Simulation summary

Crystal & Method & Remark & Kubo–Greenwood electrical resistivity at room temperature [μΩ·cm] \\
\hline
amorphous Ni7B3 & r2SCAN meta-GGA & a learned potential made the glass & 111 \\
amorphous Mo-B-W (40 at.% B and 19 at.% W, balance Mo) & r2SCAN meta-GGA & a learned potential made the glass & 154 \\
amorphous Ta48Ti31Ni21 & r2SCAN meta-GGA & a learned potential made the glass & 156 \\
amorphous W3Zr & r2SCAN meta-GGA & a learned potential made the glass; some cells are partly ordered & 144 \\
amorphous Ta-Ti-B (34 at.% Ti and 17 at.% B, balance Ta) & r2SCAN meta-GGA & a learned potential made the glass & 172 \\
amorphous Zr-Ti (38 at.% Ti, balance Zr) & r2SCAN meta-GGA & a learned potential made the glass; some cells are partly ordered & 161 \\
amorphous Ti-Ni (46 at.% Ni, balance Ti) & r2SCAN meta-GGA & a learned potential made the glass; some cells are partly ordered & 209 \\
amorphous Ca-Zr-B-P (20 at.% Zr, 7 at.% B and 5 at.% P, balance Ca) & r2SCAN meta-GGA & a learned potential made the glass; the alloy has partly unmixed & 145 \\
amorphous MoSi & r2SCAN meta-GGA & a learned potential made the glass & 230 \\
amorphous Mo-Ti-P-Nb (16 at.% Ti, 14 at.% P and 12 at.% Nb, balance Mo) & r2SCAN meta-GGA & a learned potential made the glass & 144 \\
amorphous Zr-Cu-Ta-P (31 at.% Cu, 19 at.% Ta and 18 at.% P, balance Zr) & r2SCAN meta-GGA & a learned potential made the glass & 203 \\
amorphous Ni7Pd3 & r2SCAN meta-GGA & a learned potential made the glass; some cells are partly ordered & 59.7 \\